Y2O3 (yttria) in Pccn, orthorhombic, (010) face, 18.2 Å thick by PBE0@PBE -> ionization potential 5.50 eV
CaCdH4O4 in P2/m, monoclinic by PBE+D3(BJ) -> calculated lowest direct bandgap 2.786 eV
CoNiSi4 in R-3m, rhombohedral by LDA -> average DOS within approximately ±0.4 eV of the Fermi level 0.189 states/eV per atom
CrMnNb2P2 in Pmn2_1, orthorhombic, (100) face, 7.0 Å thick by PBEsol -> nearest-neighbor distance averaged over all atoms 2.375 angstrom, film thickness (nucleus to nucleus) 5.460 angstrom, separation of the closest pair of atoms 2.243 angstrom
CuCr2S4 (copper thiochromite) in I4_1/amd, tetragonal, neutral interstitial oxygen (O_i), vs. pure elements, 28 atoms/cell by r²SCAN (remark: doubtful: it includes the strain energy of another functional's geometry) -> defect formation energy 0.47 eV
ordered Ge0.5Si2.5N4 in R-3m, rhombohedral, neutral interstitial nitrogen (N_i), 28 atoms per supercell by r²SCAN -> net spin magnetization integrated over the cell 1 μ_B, largest local spin magnetic moment μ_spin 0.320 μ_B
CuNi2Ru2 in C2/m, monoclinic, (001) face, 16.1 Å thick by PBE (remark: doubtful: it includes the strain energy of another functional's geometry) -> surface energy σ 3.05 J/m²
Ag3Au3In2 in Pmm2, orthorhombic by PET-OMat-S (machine-learned potential) (remark: doubtful: it relaxed to a cell whose proportions differ from the given one's by over 8%) -> Debye characteristic temperature from elastic data 138.8 K
AlB2GaN4 in Amm2, orthorhombic by PBEsol -> mean clamped-ion dielectric constant 5.159, n_avg (long-wavelength limit, mean over directions) 2.271
1T-HfSe2 in P-3m1, sheet, 3 layers by HSE06@PBE -> ionization potential 5.87 eV
α-titanium monoxide, (100) face, 14.1 Å thick by r²SCAN (remark: doubtful: it includes the strain energy of another functional's geometry) -> surface energy σ 2.45 J/m²
CrNbS2Se2 in P2/m, monoclinic, two-dimensional structure, 2 ML by PBE -> magnetic moment 0.44 μB/atom
ordered Sc0.5Al0.5N in R-3m, rhombohedral, (10-10) face, 4.4 Å thick by HSE06 -> calculated lowest direct bandgap 1.091 eV
wurtzite boron nitride, (11-20) face, 6.4 Å thick by LDA (remark: doubtful: it includes the strain energy of another functional's geometry) -> surface energy σ 2.83 J/m²
CoMn in P-6m2, hexagonal by r²SCAN -> ΔHf 0.40 eV/atom
FeLiP in P4/nmm, tetragonal, (100) face, 7.4 Å thick by PET-OMat-S (machine-learned potential) -> surface energy σ 1.52 J/m²